Calculated properties

ordered Sn₀.₁₂₅Ge₀.₂₅Si₀.₆₂₅ in Pmm2, orthorhombic, neutral V_Ge center (site 1 of 2), 32 atoms per supercell
functional: DD-r²SCANH
remark: doubtful: the moment doesn't fit the electron count, so bands are partly filled on this k-mesh
theoretical ε(lowest unoccupied) − ε(highest occupied): 0.000 eV
total spin moment ms of the cell: 0.750 μB
largest atomic spin magnetic moment: 0.099 μB

Ca3Au9Sn2 in C2/m, Sc substituting for Ca (18-fold site), 1 in 6
functional: SG4
remark: doubtful: it includes the strain energy of another functional's geometry
ΔE_sub: -0.07 eV

NaMoF₆ (001) in Fm-3m, cubic, 4.2 Å thin film
functional: r2SCAN
average nearest-neighbor distance ⟨dNN⟩: 1.928 angstrom
slab thickness d between the centres of the outermost atoms: 3.677 angstrom
shortest nearest-neighbor distance: 1.838 angstrom

ordered Cd₀.₂Hg₀.₈S₀.₄Se₀.₆ in Imm2, orthorhombic
functional: PBEsol
Hill-averaged shear modulus GH: 14.88 GPa
Young's modulus E in the Hill approximation: 40.95 GPa
VRH Poisson's ratio: 0.376
aggregate compressional wave velocity VP: 3.176 km s⁻¹
polycrystalline transverse sound velocity: 1.418 km s⁻¹
θD from elastic constants: 158.2 K

ordered CdS₀.₂₅Se₀.₅Te₀.₂₅ in I-42m, tetragonal, Br_Se center, 1 of 8 replaced
functional: r²SCAN+SOC
remark: doubtful: it includes the strain energy of another functional's geometry
ΔE_sub: 0.76 eV

Ga₄N₂PAs (010) in Cm, monoclinic, 3.5 Å thin film
functional: HSE06
theoretical lowest direct band-gap energy E_dir: 3.190 eV

LaRh6Si3Sb in P-6m2
functional: r2SCAN
cell parameter a: 7.200 angstrom
length of lattice vector c: 3.868 angstrom

Cd₂GeAs₄ in Pnma, orthorhombic
functional: optB88-vdW
theoretical ε(lowest unoccupied) − ε(highest occupied): 0.077 eV

CoPt₆Ni₅ (010) in Cmmm, orthorhombic, 11.4 Å thin film
functional: PBEsol
theoretical band-gap energy: 0.00 eV

KCd₄As₃ in R-3m, rhombohedral, Se_As center (8-fold site), 1 of 12 replaced
functional: PBEsol
mean density of states in a window of roughly ±0.4 eV centred on EF: 0.124 states/eV per atom

CaCl2-type PtO₂, neutral V_Pt center, 24 atoms per supercell
functional: PBEsol
remark: doubtful: the moment doesn't fit the electron count, so bands are partly filled on this k-mesh
total spin moment ms of the cell: 2.437 μB
largest atomic spin magnetic moment: 0.215 μB

RbKCaH₄ (100) in I4mm, tetragonal, 4.4 Å thin film
functional: HSE06
surface energy per unit area: 0.25 J/m²

ordered W₀.₂Mo₀.₈SSe in Cm, monoclinic, 2D sheet, layer number N = 1
functional: optB88-vdW
theoretical lowest direct band-gap energy E_dir: 1.585 eV

Ti₅V₃O₁₆ in P1, triclinic
functional: HSE12s
theoretical band-gap energy: 3.12 eV

Y₂NiPd₇P₄ in C2/m, monoclinic, large pair separation
functional: PBEsol
mean density of states in a window of roughly ±0.4 eV centred on EF: 0.439 states/eV per atom
pair binding energy (negative = bound): -0.066 eV

NiAg2Al5 in R3m, Zn substituting for Ag (next to 6 Ag and 6 Al), 1 in 8
functional: HSE06
ΔE_sub: 0.16 eV